{"formula": "C2H4 adsorbed on the fluorinated m-HfO2(-111) surface with a surface F density of 18.3 nm⁻²", "case": "associative (non-dissociative) adsorption at 0.76 nm⁻²", "xc": "r²SCAN+rVV10", "remark": "the surface is metastable, as it has a lower form", "energy cost of deforming the surface to its adsorbed geometry [eV]": 0.13, "E_def(adsorbate) [eV]": 0.01, "E_int between the deformed adsorbate and surface [eV]": -0.62, "ΔEc,nl on adsorption (nonlocal dispersion term) [eV]": -0.24, "change in zero-point energy upon adsorption [eV]": 0.07, "highest adsorbate harmonic frequency [cm⁻¹]": 3234}
{"formula": "rutile-structured TiO2", "case": "(100) film strained 25% of the way to the lattice of RuO2, space group Pnnm, the ideal rutile cell's axes, single domain at 0 K and fixed strain", "xc": "DFT (LDA)", "remark": "the same calculation in r2SCAN+rVV10 missed its lab check; functionals disagree on whether it's polar; undoped rutile TiO2 comes out much too soft", "mean static relative permittivity": 393, "static k value in the film thickness direction": 258, "εs along a": 258, "static dielectric constant along b": 243, "total (ionic + electronic) dielectric constant in the c direction": 680}